We ran GGA-PBEsol on Bi$_{2}$Ga$_{2}$InP (No. 119) (keeping the InGa$_{2}$PSb$_{2}$ lattice) and found that its density of states N(E) averaged over approximately E$_{F}$ ± 0.2 eV is 0.136 states/eV per atom.

We ran SCAN on In (Pm-3m) and found that its density of states N(E) averaged over approximately E$_{F}$ ± 0.2 eV is 0.506 states/eV per atom and its mean Fermi velocity ⟨v$_{F}$⟩ is 13.86 10⁵ m/s.